{"compound": "hexagonal delafossite CuYO₂", "method": "MACE-MPA-0 (machine-learned potential)", "E_form [eV per atom]": -2.5}
{"compound": "PdAuZn", "space_group": "I4mm", "system": "+1.5% biaxial strain in the (001) plane", "method": "HSE12s", "density of states within about 0.2 eV of the Fermi energy [states/eV per atom]": 0.281, "mean carrier speed at the Fermi energy [10⁵ m/s]": 10.30, "E_strain [meV atom⁻¹]": 1.821, "direction-averaged in-plane stress σ_ip (positive for tension) [GPa]": 1.207}
{"compound": "Mg2YAg3", "space_group": "P4/mmm", "method": "optB88-vdW", "density of states within about 0.2 eV of the Fermi energy [states/eV per atom]": 0.538}
{"compound": "AuCuGa2O4", "space_group": "P-6m2", "system": "at 8 GPa", "method": "r²SCAN+D4", "average volume per atom [Å^3/atom]": 11}
{"compound": "La₂Zn₂GeSn", "space_group": "P-6m2", "method": "PBEsol", "density ρ [g/cm³]": 6.949, "average nearest-neighbour interatomic distance [Å]": 2.775, "unit-cell parameter a [Å]": 4.364, "cell parameter along the c axis [Å]": 8.691, "average La-site bond length (12 nearest neighbors) [Å]": 3.327}
{"compound": "Ag₅Sr", "space_group": "F-43m", "method": "PET-OMat-S (machine-learned potential)", "lowest zone-centre optic mode frequency (negative when imaginary) [cm⁻¹]": 44.41}
{"compound": "CsSiTe₃", "space_group": "P-1", "method": "HISS+SOC", "effective mass of electrons [m0]": 0.53}
{"compound": "CaSbO2Cl", "space_group": "P21/m", "system": "+1% biaxial strain in the (001) plane", "method": "G0W0+BSE", "binding energy of the first direct exciton [eV]": 0.820, "optical gap (lowest bright exciton) [eV]": 5.254, "n(589 nm) with excitonic effects": 2.020}
{"compound": "AuAgSr₂PSb", "space_group": "Cm", "method": "r²SCAN", "E_form [eV per atom]": -0.9}
{"compound": "LaO", "space_group": "Fm-3m", "observed": "band gap 0 eV (NaCl type, metallic, no gap)", "method": "HSEsol", "calculated band gap [eV]": 0.0}
{"compound": "PtMoW₂", "space_group": "P4/mmm", "method": "PET-MAD-S 1.6 (machine-learned potential)", "bulk modulus B_0 [GPa]": 262}
{"compound": "Zr₆Si₂Al", "space_group": "P-62m", "system": "cell parameters taken from Zr₆Ga₂Al", "method": "SCAN", "calculated band gap [eV]": 0.0}
{"compound": "Mg₃SrGe₂", "space_group": "Pn-3m", "method": "r²SCAN", "average volume per atom [Å^3/atom]": 26}
{"compound": "Mo₂CGe", "space_group": "R3m", "method": "SevenNet-0 (machine-learned potential)", "lowest zone-centre optic mode frequency (negative when imaginary) [cm⁻¹]": 97.55}
{"compound": "CsRbCa2P2", "space_group": "P4mm", "method": "r²SCAN", "E_form [eV per atom]": -1.0}
{"compound": "Cd₂CaO₃", "space_group": "P-3m1", "method": "PBEsol", "average volume per atom [Å^3/atom]": 13}